Calculated properties

Calculations on O vacancy near the amorphous HfO2/amorphous In2O3 interface (6.5 Å into the amorphous In2O3 from interface 1, total charge +2, reaction: H in the O vacancy + H on a nearby anion → the vacancy + H2) with r²SCAN + harmonic transition-state theory (remark: one path at one site in one model; the products have a lower arrangement; only H's modes are counted; no tunnelling; not checked against measurements) yield a hydrogen/deuterium rate ratio of the back reaction at 125 °C of 2.2 and a hydrogen/deuterium rate ratio of the back reaction at 400 °C of 2.0.